Crystal & Symmetry & Case & Theory & Result \\
\hline
monoclinic CaMgAl & C2/m & - & HSE12s & density of states within about 0.4 eV of the Fermi level 0.470 states/eV per atom \\
tetragonal Mg$_{3}$La$_{4}$Y & P4/mmm & substitutional strontium impurity at the lanthanum site (Sr$_\text{La}$) (13-fold site), 1 in every 16 substituted & PBEsol & substitution energy 0.4 eV \\
tetragonal LaIr$_{4}$B$_{4}$ & P4$_{2}$/n & - & PBEsol & formation energy -0.6 eV/atom \\
tetragonal Nb$_{3}$Ru$_{4}$Al (110) surface & P4/mmm & 10.8 Å thick & r2SCAN & work function 4.4 eV \\